Computed values

compound, space group, system, functional, remark, result
SrCuGa intermetallic, P6_3/mmc, -, DFT-PBEsol, without LO-TO splitting, highest Γ-point phonon frequency 182 1/cm
Nb4W, I4/m, +1.5% biaxial strain in the (001) plane, DFT-HSE06, -, calculated bandgap energy 0.00 eV
magnesium mercury zinc telluride (Mg2HgZnTe4), Pmm2, +1.6% biaxial strain parallel to (100), DFT-PBEsol, without LO-TO splitting, highest Γ-point phonon frequency 256 1/cm
WAgGa2 intermetallic, P4/mmm, -, vdW-DF3-opt1, -, formation energy per atom 0.20 eV/atom
CdHgMg2S2Se2, Pmm2, -, DFT-r2SCAN, -, wavenumber of the lowest-lying optical phonon at the Brillouin zone centre (negative if imaginary) 30.60 1/cm; direction-averaged optical dielectric constant 5.460; orientationally averaged refractive index in the long-wavelength limit 2.337
LT-GePtTi, -, -1% uniaxial strain parallel to [001], PET-OMat-S (machine-learned potential), -, wavenumber of the lowest-lying optical phonon at the Brillouin zone centre (negative if imaginary) 189.8 1/cm
barium strontium germanide (BaSrGe), F-43m, -, DFT-r2SCAN, -, volume per atom 40.5 Å³/atom
sodium calcium lead bromide (Na2CaPbBr6), R3, -, LC-ωPBE+SOC, without LO-TO splitting, highest Γ-point phonon frequency 187 1/cm